Computed values

r2SCAN gives La₄ZnN₂ (space group Cmcm) a La–N nearest-neighbor distance of 2.54 angstrom and a La–Zn nearest-neighbor distance of 3.02 angstrom.

r²SCAN+rVV10 gives PaSe₄Br₆ (space group P-1) a nearest-neighbour Se–Se distance of 2.35 angstrom and a Pa–Br nearest-neighbor distance of 2.67 angstrom.

r²SCAN+U predicts that CoF₃ (space group P3₁21) has a Co–F nearest-neighbor distance of 1.84 angstrom.

r2SCAN gives Ca₆Ge₂N (space group P2₁/c) a Ca–N nearest-neighbor distance of 2.37 angstrom and a Ca–Ge nearest-neighbor distance of 3.00 angstrom.

r2SCAN gives Sr₅In₂N₄ (space group Cmce) an In–N nearest-neighbor distance of 2.18 angstrom and a Sr–N nearest-neighbor distance of 2.56 angstrom.

r²SCAN+rVV10 predicts that Na2PaGeSe4 (space group P2/m) has a Pa–Se nearest-neighbor distance of 2.82 angstrom, a Ge–Se nearest-neighbor distance of 2.84 angstrom and a Na–Se nearest-neighbor distance of 3.00 angstrom.

r²SCAN+rVV10 gives C₁₃H₉N₄S₃ (space group P-1) a C–H nearest-neighbor distance of 1.08 angstrom, a C–N nearest-neighbor distance of 1.31 angstrom, a nearest-neighbour C–C distance of 1.38 angstrom, a N–S nearest-neighbor distance of 1.64 angstrom and a C–S nearest-neighbor distance of 1.73 angstrom.

r2SCAN gives Fe₅O₈ (space group C2/m) a Fe–O nearest-neighbor distance of 1.78 angstrom.

r²SCAN+U predicts that CoAlF₅ (space group Immm) has an Al–F nearest-neighbor distance of 1.77 angstrom and a Co–F nearest-neighbor distance of 1.94 angstrom.

r2SCAN gives Y₂ScC₂ (space group C2/m) a Sc–C nearest-neighbor distance of 2.22 angstrom and an Y–C nearest-neighbor distance of 2.38 angstrom.

r2SCAN gives Cs2AcPu3O12 (space group P-1) a Pu–O nearest-neighbor distance of 1.80 angstrom, an Ac–O nearest-neighbor distance of 2.64 angstrom and a Cs–O nearest-neighbor distance of 2.92 angstrom.

r2SCAN gives Sr₆Sn₂N (space group Fm-3m) a Sr–N nearest-neighbor distance of 2.53 angstrom and a Sr–Sn nearest-neighbor distance of 3.74 angstrom.

r2SCAN predicts that CeYCu₂O₂S₂ (space group P4mm) has an Y–O nearest-neighbor distance of 2.23 angstrom, a Ce–O nearest-neighbor distance of 2.33 angstrom and a Cu–S nearest-neighbor distance of 2.38 angstrom.

r2SCAN gives Y4Pd2O (space group I4/mmm) an Y–O nearest-neighbor distance of 2.33 angstrom and an Y–Pd nearest-neighbor distance of 2.70 angstrom.

r2SCAN gives Ra₂BiF₈ (space group Imm2) a Bi–F nearest-neighbor distance of 2.13 angstrom and a Ra–F nearest-neighbor distance of 2.73 angstrom.

r2SCAN predicts that MnRuP (space group Pm) has a Mn–P nearest-neighbor distance of 2.20 angstrom and a Ru–P nearest-neighbor distance of 2.31 angstrom.